First-principles data

| Crystal | Case | Theory | Remark | Result |
|---|---|---|---|---|
| (101)-oriented α-cristobalite SiO2 with 4.9 × 10¹⁴ surface OCH3 groups/cm² | C atom (in C2H5S; bonded to 2 H, C and S) of reacted EtSH (split into C3H8S (with CH3 from the slab, with no bond to the surface) and H (on O)), θ = 0.61 nm⁻² | r2SCAN ΔSCF on r2SCAN+rVV10 geometries | its lab check passed, but had no case like this; other products may be lower | BE(C 1s) relative to E_vac of the surface prior to adsorption (single-line experimental calibration) 290.37 eV |
| bare (001) surface of C54-TiSi2 | C atom (bonded to H and C, and to Si and Ti of the surface; one of 2 alike) of intact adsorbed C2H2, θ = 0.64 nm⁻² | RPBE ΔSCF on r2SCAN+rVV10 geometries | its lab check passed, but had no case like this; the thin slab distorts; the surface is metastable, as it has a lower form | C 1s core-level binding energy relative to EF (calibrated against one experimental peak) 283.08 eV |
| pristine (0001) facet of β-phase Si3N4 | C atom (bonded to 2 H, N and C; C-N 1.50 Å, C-C 1.52 Å) of intact adsorbed Hf(NEtMe)4, θ = 0.67 nm⁻² | r2SCAN ΔSCF on r2SCAN+rVV10 geometries | its lab check passed, but had no case like this; the surface is metastable, as it has a lower form; partly dissociated, with a bond stretched by over 18% | BE(C 1s) relative to E_vac of the surface prior to adsorption (single-line experimental calibration) 290.63 eV |
| amorphous HfO2 with 6.7 OH per nm² | C atom (bonded to 3 H and Si; one of 2 alike) of intact adsorbed SiMe2Cl2, coverage 0.84 per nm² | PBEsol ΔSCF on r2SCAN+rVV10 geometries | its lab check passed, but had no case like this; one small patch, and a learned potential made the glass; at best metastable, as a reacted form is lower; a bond of the surface opens | BE(C 1s) relative to E_vac of the surface prior to adsorption (single-line experimental calibration) 288.96 eV |
| hydroxyl-terminated MgO(111) with 13.1 bridging OH groups per square nanometer | C atom (in C5H7O2, which has no bond to the surface; bonded to H and 2 C) of reacted acetylacetone (enol) (split into C5H7O2 (with no bond to the surface) and H (on O)), θ = 1.09 nm⁻² | PBEsol ΔSCF on r2SCAN+rVV10 geometries | other products may be lower | BE(C 1s) relative to E_vac of the surface prior to adsorption (single-line experimental calibration) 287.55 eV |
| clean Si(100)-p(2×2) surface with asymmetric dimers | C atom (bonded to H and 2 C, and to Si of the surface; one of 2 alike) of intact adsorbed phenol, θ = 0.85 nm⁻² | PBEsol ΔSCF on r2SCAN+rVV10 geometries | - | BE(C 1s) relative to E_vac of the surface prior to adsorption (single-line experimental calibration) 289.44 eV |
| hydroxyl-covered β-Ga2O3(010) slab with 5.8 terminal and 5.8 bridging OH per nm² of surface | C atom (in C5H5Mg; bonded to H, 2 C and Mg; one of 5 alike) of the adsorbed product of the step O-H* + MgCp2 → O-Mg(C5H5)* + CpH, θ = 0.73 nm⁻² | r2SCAN ΔSCF on r2SCAN+rVV10 geometries | its lab check passed, but had no case like this; the product may have lower forms | BE(C 1s) relative to E_vac of the surface prior to adsorption (single-line experimental calibration) 288.83 eV |
| clean Rh(111) surface | C atom (bonded to 3 H and C; one of 2 alike) of intact adsorbed HNEt2, θ = 1.01 nm⁻² | RPBE ΔSCF on r2SCAN+rVV10 geometries | its lab check passed, but had no case like this | C 1s core-level binding energy relative to EF (calibrated against one experimental peak) 284.68 eV |
| clean Co(0001) surface | C atom (bonded to H, 2 C and Ru; C-C 1.50 to 1.54 Å, C-Ru 2.15 Å; one of 2 alike) of intact adsorbed (benzene)(1,3-cyclohexadiene)ruthenium, θ = 1.19 nm⁻² | RPBE ΔSCF on r2SCAN+rVV10 geometries | its lab check passed, but had no case like this; partly dissociated, with a bond stretched by over 18% | C 1s core-level binding energy relative to EF (calibrated against one experimental peak) 283.86 eV |
| rutile SnO2(110) bearing terminal and bridging OH at 4.7 and 4.7 nm⁻² respectively | C atom (in C4H10Ga; bonded to 3 H and C; one of 2 alike) of the adsorbed product of the step O-H* + GaEt3 → O-GaEt2* + C2H6, θ = 0.78 nm⁻² | r2SCAN ΔSCF on r2SCAN+rVV10 geometries | its lab check passed, but had no case like this; the product may have lower forms | BE(C 1s) relative to E_vac of the surface prior to adsorption (single-line experimental calibration) 289.49 eV |
| clean p(2×2)-reconstructed Si0.5Ge0.5(100) surface with asymmetric dimers | C atom (in C8H13Pt; bonded to H and 2 C; C-C 1.37 to 1.45 Å) of reacted Pt(MeCp)Me3 (split into C8H13Pt (on Ge and Si) and CH3 (on Si)), θ = 0.82 nm⁻² | r2SCAN ΔSCF on r2SCAN+rVV10 geometries | its lab check passed, but had no case like this; one random arrangement of the alloy; other products may be lower; less sure, as electrons probably drifted into a level that the hole pulls down | BE(C 1s) relative to E_vac of the surface prior to adsorption (single-line experimental calibration) 289.23 eV |
| bare W(110) | C atom (bonded to 3 H and N; one of 6 alike) of intact adsorbed SiH(NMe2)3, coverage 0.88 per nm² | PBEsol ΔSCF on r2SCAN+rVV10 geometries | its lab check passed, but had no case like this; at best metastable, as a reacted form is lower | C 1s core-level binding energy relative to EF (calibrated against one experimental peak) 285.57 eV |
| clean Ge(100)-p(2×2) surface with asymmetric dimers | C atom (bonded to 2 H and 2 C) of intact adsorbed EtCOOH, θ = 0.78 nm⁻² | HSE06 ΔSCF on r2SCAN+rVV10 geometries | less sure, as electrons probably drifted into a level that the hole pulls down | BE(C 1s) relative to E_vac of the surface prior to adsorption (single-line experimental calibration) 290.97 eV |
| fluorinated wurtzite ZnO(10-10), with 11.9 F per nm² | C atom (in C5HF6O2; bonded to H and 2 C) of reacted hexafluoroacetylacetone (enol) (split into C5HF6O2 (on Zn) and H (on O)), coverage 0.75 per nm² | PBEsol ΔSCF on r2SCAN+rVV10 geometries | its lab check passed, but had no case like this; the surface is metastable, as it has a lower form; other products may be lower | BE(C 1s) relative to E_vac of the surface prior to adsorption (single-line experimental calibration) 290.97 eV |
| Ru(0001)-(1×1)-H with H in all fcc hollows | C atom (in C12H33HfN4, which has no bond to the surface; bonded to 2 H, N and C; C-N 1.50 Å, C-C 1.51 Å; one of 3 alike) of reacted Hf(NEtMe)4 (turned into C12H33HfN4 (with H from the slab, with no bond to the surface)), θ = 0.63 nm⁻² | RPBE ΔSCF on r2SCAN+rVV10 geometries | its lab check passed, but had no case like this; other products may be lower; the hole is probably overscreened in this small cell | C 1s core-level binding energy relative to EF (calibrated against one experimental peak) 286.67 eV |
| amorphous InGaZnO4 surface at a coverage of 6.9 OH per nm² | C atom (bonded to 3 H and Pt; one of 3 alike) of intact adsorbed Pt(MeCp)Me3, θ = 0.86 nm⁻² | r2SCAN ΔSCF on r2SCAN+rVV10 geometries | its lab check passed, but had no case like this; one small patch, and a learned potential made the glass; the surface is metastable, as it has a lower form; partly dissociated, with a bond stretched by over 18%; a bond of the surface opens | BE(C 1s) relative to E_vac of the surface prior to adsorption (single-line experimental calibration) 288.86 eV |
| clean c-TaN(100) with a distorted structure | C atom (bonded to H and 2 C, and to Ta of the surface) of intact adsorbed Pt(MeCp)Me3, θ = 0.65 nm⁻² | PBEsol ΔSCF on r2SCAN+rVV10 geometries | its lab check passed, but had no case like this; the thin slab distorts; the surface is metastable, as it has a lower form; partly dissociated, with a bond stretched by over 18%; the slab is probably too thin, so it may be 0.4 eV off | C 1s core-level binding energy relative to EF (calibrated against one experimental peak) 284.19 eV |
| clean Ta(110) surface | C atom (in C2H6Ga; bonded to 3 H and Ga, and to Ta of the surface) of the adsorbed product of the step GaMe3 → GaMe2* + Me*, θ = 0.81 nm⁻² | r2SCAN ΔSCF on r2SCAN+rVV10 geometries | its lab check passed, but had no case like this; the product may have lower forms | C 1s core-level binding energy relative to EF (calibrated against one experimental peak) 283.62 eV |
| α-Al2O3 (0001) (hydroxylated, bridging OH: 15.3 nm⁻²) | C atom (bonded to 2 H, N and C) of intact adsorbed AlH3(NEtMe2), θ = 0.73 nm⁻² | r2SCAN ΔSCF on r2SCAN+rVV10 geometries | its lab check passed, but had no case like this | BE(C 1s) relative to E_vac of the surface prior to adsorption (single-line experimental calibration) 290.89 eV |
| bare GaN(10-10) | C atom (in CH3; bonded to 3 H, and to Ga of the surface) of reacted SiHMe3 (split into C2H7Si (on N) and CH3 (on Ga)), coverage 1.01 per nm² | HSE06 ΔSCF on r2SCAN+rVV10 geometries | its lab check passed, but had no case like this; other products may be lower | BE(C 1s) relative to E_vac of the surface prior to adsorption (single-line experimental calibration) 288.50 eV |
| bare NiSi(010), in the setting Pnma, whose b is the shortest axis | C atom (bonded to H and 2 C, and to Si of the surface) of intact adsorbed pyrrole, coverage 0.89 per nm² | r2SCAN ΔSCF on r2SCAN+rVV10 geometries | its lab check passed, but had no case like this; the thin slab distorts; the surface is metastable, as it has a lower form | C 1s core-level binding energy relative to EF (calibrated against one experimental peak) 284.52 eV |
| TiN(111) with a full NH adlayer extending the nitrogen sublattice | C atom (in C2H6Ga; bonded to 3 H and Ga; one of 2 alike) of the adsorbed product of the step N-H* + GaMe3 → N-GaMe2* + CH4, θ = 1.08 nm⁻² | PBEsol ΔSCF on r2SCAN+rVV10 geometries | its lab check passed, but had no case like this; an idealized termination; the product may have lower forms; the hole is probably overscreened in this small cell | C 1s core-level binding energy relative to EF (calibrated against one experimental peak) 284.47 eV |
| clean Pt(111) surface | C atom (in C5MoO5; bonded to O and Mo) of reacted Mo(CO)6 (split into C5MoO5 (on Pt) and CO (on Pt)), θ = 0.94 nm⁻² | r2SCAN ΔSCF on r2SCAN+rVV10 geometries | its lab check passed, but had no case like this; other products may be lower; a charge-transfer final state, so the main line may lie higher | C 1s core-level binding energy relative to EF (calibrated against one experimental peak) 285.82 eV |
| bare Ir(111) | C atom (bonded to H and 2 C, and to Ir of the surface; C-C 1.44 to 1.48 Å, C-surface Ir 2.16 Å) of intact adsorbed Ir(acac)3, coverage 0.63 per nm² | PBEsol ΔSCF on r2SCAN+rVV10 geometries | its lab check passed, but had no case like this | C 1s core-level binding energy relative to EF (calibrated against one experimental peak) 284.32 eV |